DFT results

crystal	space group	system	functional	result	experiment
Cu2AlSe2	I4/mmm	using the Cu2TlSe2 cell parameters	BLYP	average DOS within approximately ±0.2 eV of the Fermi level 0.655 states/eV per atom	-
NbMoN2	R-3m	using the ZrMoN2 cell parameters	PBE	average DOS within approximately ±0.2 eV of the Fermi level 0.758 states/eV per atom; Fermi velocity averaged over the Fermi surface 4.880 10⁵ m/s	-
rutile NbO2	P42/mnm	-	PBE	average DOS within approximately ±0.2 eV of the Fermi level 0.511 states/eV per atom; isotropic shear modulus μ (Hill approximation) 98.44 GPa; modulus of elasticity (Hill average) 259.1 GPa; C11 320.5 GPa; C12 230.6 GPa; C13 169.6 GPa	NbO2 (tetragonal, I41/a): shear modulus = 97.19 GPa (296 K, Hill average from single-crystal constants, ultrasonic pulse)
AgCu4NiSn2	Pm	(010) plane strained biaxially by +1.6%	r2SCAN	average DOS within approximately ±0.2 eV of the Fermi level 0.330 states/eV per atom; strain-induced change in total energy 2.982 meV/atom; average in-plane stress (tensile positive) 2.249 GPa	-
Au3Bi	Pmmn	-	PBEsol	average DOS within approximately ±0.2 eV of the Fermi level 0.402 states/eV per atom	-
AuGa2	Fm-3m	-	r2SCAN	average DOS within approximately ±0.2 eV of the Fermi level 0.289 states/eV per atom; Fermi velocity averaged over the Fermi surface 11.71 10⁵ m/s	-
Ba2TiTaO6	P4/mmm	-	PBEsol+U	average DOS within approximately ±0.2 eV of the Fermi level 0.206 states/eV per atom	-
ε-Cu3Sn	Pmmn	-3% uniaxial strain along [001]	PBE	average DOS within approximately ±0.2 eV of the Fermi level 0.255 states/eV per atom	-
copper aluminium ditelluride	R-3m	-	PBE	average DOS within approximately ±0.2 eV of the Fermi level 0.472 states/eV per atom; Fermi velocity averaged over the Fermi surface 5.579 10⁵ m/s	-
Si3CGe2	I-4m2	-	PBE+D3(BJ)+SOC	average DOS within approximately ±0.2 eV of the Fermi level 0.079 states/eV per atom	-
α-Sr2VO4	-	-	PBEsol	average DOS within approximately ±0.2 eV of the Fermi level 0.334 states/eV per atom; electron spin polarization in an energy window around E_F 83.35 %; maximum local spin moment 0.708 μ_B	-
NbMoS3Se	-	sheet, -1.5% uniaxial strain along a shortest lattice vector	PBE	average DOS within approximately ±0.2 eV of the Fermi level 0.485 states/eV per atom; strain-induced change in total energy 2.400 meV/atom; 2D uniaxial stress σ (positive in tension) -1.630 N/m	-